* ordered CdSe0.75S0.25 [P-43m]: HSE06 mixing energy relative to CdS and CdSe in the F-43m structure 4.439 meV atom⁻¹